alpha-Zr (space group P63/mmc), (0001) surface, 10.2 Å film
functional: DFT-PBEsol
electron work function: 4.28 eV
measured: Zr (P63/mmc): work function 4.1 eV (thermionic emission)

Ba$_2$HfZrO$_6$ (space group P4/mmm)
functional: DFT (r2SCAN)
volume per atom: 14.7 Å³ per atom

Mg3Sb2 (space group P-3m1), neutral Li interstitial, 45-atom cell
functional: DFT-PBEsol
largest displacement magnitude among host-lattice atoms: 0.129 Å

Co$_2$PBr(11-20) (space group P-6m2), 4.8 Å film
functional: MACE-MPA-0 (machine-learned potential)
surface energy: 0.47 J m⁻²

CdGeI$_4$ (space group Pm), atomically thin sheet, 2 layers
functional: vdW-DF-C09
ionisation energy: 5.89 eV

LiZn$_3$ (space group P6$_3$/mmc), Ga$_{\mathrm{Li}}$, 1 in 6
functional: DFT (r2SCAN)
DOS within ~0.4 eV of E$_F$: 0.207 states/eV per atom

Na$_2$LiS$_3$ (space group Amm2)
functional: PET-OMat-S (machine-learned potential)
formation energy from the elements: -0.83 eV per atom

HfZr2CN2 (space group Immm), (001) surface, 14.7 Å film
functional: r2SCAN+rVV10
remark: doubtful: it includes the strain energy of another functional's geometry
surface energy: 2.75 J m⁻²

HfSiO$_4$ (space group P2$_1$), B$_{\mathrm{Si}}$ (site 1 of 2), 1 in 4
functional: DFT (r2SCAN)
remark: doubtful: it includes the strain energy of another functional's geometry
substitutional energy: 4.60 eV

Si$_2$GeSn(11-20) (space group R3m), 10.3 Å film, hydrogen-capped
functional: DFT-PBE
calculated minimum direct band gap: 1.098 eV

ZrSnS$_4$ (space group P2/m), atomically thin sheet, 1 layer
functional: rev-vdW-DF2
electron affinity: 6.45 eV

Sn$_2$SiGeO$_8$ (space group Immm), neutral Si$_{\mathrm{Sn}}$, 24-atom cell, from the pure elements
functional: DFT-PBE
remark: doubtful: it includes the strain energy of another functional's geometry
E$_{form}$: -2.53 eV

Cd$_2$PCl(11-20) (space group R3m), 8.6 Å film
functional: MACE-MPA-0 (machine-learned potential)
surface energy: 0.14 J m⁻²

LaIr$_3$ (space group R-3m)
functional: rev-vdW-DF2
DOS within ~0.4 eV of E$_F$: 0.905 states/eV per atom

GaBP$_2$ (space group P-4m2)
functional: SevenNet-0 (machine-learned potential)
volume per atom: 15.7 Å³ per atom

Hf$_4$Sn$_2$SiGeO$_{16}$ (space group P-4m2)
functional: MACE-MPA-0 (machine-learned potential)
volume per atom: 12.5 Å³ per atom

TaNb$_5$N$_6$ (space group P-62m)
functional: MACE-MPA-0 (machine-learned potential)
elastic tensor component C$_{44}$: 134.8 GPa
isotropic Poisson ratio (VRH): 0.311
polycrystalline longitudinal sound velocity: 8.332 km s⁻¹
transverse sound velocity v$_t$ of the polycrystalline aggregate: 4.367 km s⁻¹
Debye temperature from elastic constants: 655.5 K

CaPd$_2$As$_2$(100) (space group I4/mmm), 4.3 Å film
functional: DFT-PBEsol
remark: doubtful
DOS within ~0.2 eV of E$_F$: 0.431 states/eV per atom

LiAuS (space group Fddd), Cd$_{\mathrm{Li}}$, 1 in 8
functional: DFT-PBE
remark: doubtful: the moment doesn't fit the electron count, so bands are partly filled on this k-mesh
calculated largest gap near E$_F$: 1.070 eV
calculated HOMO-LUMO energy gap ΔE$_{HL}$: 0.000 eV

CdHgSeTe (space group R3m)
functional: HSE06+D3(BJ)
calculated band gap: 0.17 eV

Cu3Sn (space group P63/mmc), (0001) surface, 6.4 Å film
functional: DFT-PBEsol
remark: doubtful
DOS within ~0.2 eV of E$_F$: 0.389 states/eV per atom

willemite-II Si3N4 (space group I-43d), C substituting for N, 1 in 16
functional: DFT-PBE
remark: doubtful: it includes the strain energy of another functional's geometry
substitutional energy: 2.97 eV

Ge$_2$SSe, atomically thin sheet, under -1.2% of biaxial strain in its plane
functional: DFT-PBE
calculated largest gap near E$_F$: 1.171 eV
calculated HOMO-LUMO energy gap ΔE$_{HL}$: 1.171 eV

MgZn$_3$O$_4$(11-20) (space group R3m), 4.8 Å film
functional: DFT-PBEsol
surface energy: 1.16 J m⁻²